Calculated properties

| Compound | Symmetry | Case | Theory | Result | experiment |
|---|---|---|---|---|---|
| cubic perovskite potassium cobalt fluoride | - | bands: r2scan, kelvin: 600 | r2SCAN+DMFT on the frontier bands at 600 K, paramagnetic | E_g from paramagnetic frontier-band DMFT 6.3 eV; screened local moment along a single axis in paramagnetic frontier-band DMFT 3 μB | - |
| rhombohedral Co1 Na2 O6 Te1 | #146 | kelvin: 600 | PBEsol+DMFT on the frontier bands at 600 K, paramagnetic | E_g from paramagnetic frontier-band DMFT 1.6 eV; screened local moment along a single axis in paramagnetic frontier-band DMFT 1 μB; single-axis instantaneous local moment (frontier-band DMFT) 1.01 μB | - |
| hexagonal molybdenum trichloride (MoCl₃) | #193 | kelvin: 600 | PBEsol+DMFT on the frontier bands at 600 K, paramagnetic | E_g from paramagnetic frontier-band DMFT 2.0 eV; screened local moment along a single axis in paramagnetic frontier-band DMFT 2.9 μB; single-axis instantaneous local moment (frontier-band DMFT) 2.95 μB | - |
| rhombohedral K1 O3 Ru1 | #148 | kelvin: 600 | PBEsol+DMFT on the frontier bands at 600 K, paramagnetic | E_g from paramagnetic frontier-band DMFT 2.5 eV; screened local moment along a single axis in paramagnetic frontier-band DMFT 2.9 μB; single-axis instantaneous local moment (frontier-band DMFT) 2.95 μB | - |
| rhombohedral Cs2 Cu3 O4 | #166 | kelvin: 600 | PBEsol+DMFT on the frontier bands at 600 K, paramagnetic | E_g from paramagnetic frontier-band DMFT 3.4 eV; screened local moment along a single axis in paramagnetic frontier-band DMFT 1 μB; single-axis instantaneous local moment (frontier-band DMFT) 1 μB | - |
| 3R-silver nickelate | #166 | bands: r2scan, kelvin: 600 | r2SCAN+DMFT on the frontier bands at 600 K, paramagnetic | E_g from paramagnetic frontier-band DMFT 0.0 eV; screened local moment along a single axis in paramagnetic frontier-band DMFT 0.7 μB | - |
| trigonal manganese fluorosilicate (MnSiF₆) | #149 | kelvin: 600 | PBEsol+DMFT on the frontier bands at 600 K, paramagnetic | E_g from paramagnetic frontier-band DMFT 9.3 eV; screened local moment along a single axis in paramagnetic frontier-band DMFT 5 μB; single-axis instantaneous local moment (frontier-band DMFT) 5 μB | - |
| rock-salt CoO | Fm-3m | kelvin: 600 | PBEsol+DMFT on the frontier bands at 600 K, paramagnetic | E_g from paramagnetic frontier-band DMFT 2.5 eV; screened local moment along a single axis in paramagnetic frontier-band DMFT 3 μB; single-axis instantaneous local moment (frontier-band DMFT) 2.98 μB | - |
| monoclinic Cr1 Li2 O3 | #12 | bands: r2scan, kelvin: 600 | r2SCAN+DMFT on the frontier bands at 600 K, paramagnetic | E_g from paramagnetic frontier-band DMFT 2.2 eV; screened local moment along a single axis in paramagnetic frontier-band DMFT 2 μB; single-axis instantaneous local moment (frontier-band DMFT) 2 μB | - |
| monoclinic Hf1 Nb2 O9 Sr3 | #15 | bands: r2scan, kelvin: 600 | r2SCAN+DMFT on the frontier bands at 600 K, paramagnetic | E_g from paramagnetic frontier-band DMFT 0.0 eV | - |
| orthorhombic Ba5 Mn2 O9 | #44 | kelvin: 600 | PBEsol+DMFT on the frontier bands at 600 K, paramagnetic | E_g from paramagnetic frontier-band DMFT 3.7 eV; screened local moment along a single axis in paramagnetic frontier-band DMFT 3 μB; single-axis instantaneous local moment (frontier-band DMFT) 3 μB | - |
| orthorhombic vanadium dioxide (VO₂) | #29 | kelvin: 600 | PBEsol+DMFT on the frontier bands at 600 K, paramagnetic | E_g from paramagnetic frontier-band DMFT 0.9 eV; screened local moment along a single axis in paramagnetic frontier-band DMFT 1 μB; single-axis instantaneous local moment (frontier-band DMFT) 1.01 μB | VO2 (P21/c): band gap = 0.6 eV |
| orthorhombic Fe1 O4 Rb3 | #42 | bands: r2scan, kelvin: 600 | r2SCAN+DMFT on the frontier bands at 600 K, paramagnetic | E_g from paramagnetic frontier-band DMFT 4.5 eV; screened local moment along a single axis in paramagnetic frontier-band DMFT 3 μB; single-axis instantaneous local moment (frontier-band DMFT) 3 μB | - |
| triclinic titanium trichloride (TiCl₃) | #2 | kelvin: 600 | PBEsol+DMFT on the frontier bands at 600 K, paramagnetic | E_g from paramagnetic frontier-band DMFT 3.0 eV; screened local moment along a single axis in paramagnetic frontier-band DMFT 1 μB; single-axis instantaneous local moment (frontier-band DMFT) 1 μB | - |
| orthorhombic CaMoO₃ | - | kelvin: 600 | PBEsol+DMFT on the frontier bands at 600 K, paramagnetic | E_g from paramagnetic frontier-band DMFT 0.0 eV; mass enhancement from frontier-band DMFT 4.9; Sommerfeld coefficient γ per formula unit from DMFT on the frontier bands 32.1 mJ/(mol K²); screened local moment along a single axis in paramagnetic frontier-band DMFT 1.6 μB; single-axis instantaneous local moment (frontier-band DMFT) 1.82 μB | - |